crystal, space group, system, functional, remark, result
CaGaGe, P63/mmc, (10-13) surface, r²SCAN, -, surface energy σ 0.78 J m-2
Ca2Bi2Se5, P-3m1, -, r²SCAN, -, volume per atom 28.6 Å³ per atom
PtBe5, No. 216, -, r²SCAN, -, volume per atom 8.8 Å³ per atom
Li2FeW2O8, No. 2, -, r²SCAN+rVV10, -, largest site-resolved magnetic moment 3.36 μ_B; volume magnetization μ0M 0.00 T; E(lowest non-FM order) − E(FM) -5 meV per magnetic atom
ZrTeS, No. 11, orbitals: S Te Zr, r²SCAN+rVV10, -, E_exf 18.3 meV/Å²; S s-orbital character of the VBM in the freestanding monolayer 0.00 %; S p-orbital character of the VBM in the freestanding monolayer 21 %; Te s-orbital character of the VBM in the freestanding monolayer 0.00 %; Te p-orbital character of the VBM in the freestanding monolayer 70 %; Zr s-orbital character of the VBM in the freestanding monolayer 0.00 %
Hf8C2N3, No. 12, -, r²SCAN, -, volumetric mass density 13.10 g/cm³; E_hull (compound itself excluded from the hull) 90 meV per atom; atomization energy per atom 7.40 eV/atom; DOS at the Fermi level 0.37 per eV per atom
Sc3Tl(100) surface, No. 221, -, r²SCAN, -, surface energy σ 1.22 J m-2
Hf2SiAs2Te, P-4m2, -, r²SCAN, -, net spin moment 0.00 μ_B/atom
Ag8Cu8Zn8RhSn7Se32, No. 5, -, r²SCAN+rVV10, -, calculated band gap 0.00 eV
HfTaMn, No. 74, -, r²SCAN, -, bulk elastic modulus 130 GPa
Ca32MnTi7N32, No. 1, -, r²SCANh, -, calculated band gap 1.42 eV
Zn3BeS4, I-42m, -, "the study of doping limits (r²SCAN, against HSE06's band edges)", -, p-type pinning energy relative to the VBM -0.21 eV; n-type doping limit below the CBM 0.71 eV; larger of the n-type and p-type doping limits 0.71 eV
CdIn4Sb4S, R3m, -, r²SCAN+rVV10, -, shear modulus of elasticity 21 GPa; Young's modulus E 55 GPa
MnRuAs4, No. 10, -, r²SCAN, -, E_f -0.33 eV/atom
Al10Ge2O19, No. 36, -, r²SCAN, -, volumetric mass density 3.44 g/cm³; E_hull (compound itself excluded from the hull) 67 meV per atom; atomization energy per atom 6.11 eV/atom
CaBi2O6, No. 162, Ga(i), a hydrogen-like model (on r²SCAN's band mass), a hydrogen-like estimate, donor ionisation energy (EC − ED) 0.04 eV